Computed values

| formula | space group | functional | remark | formation energy referenced to the C2/c phases of CaTiSiO5 and CaTiSnO5 [meV per atom] |
|---|---|---|---|---|
| SnTi2Ca2SiO10 | #5 | HSE06 | doubtful: the cell and its end members may not have kept one structure | 13.66 |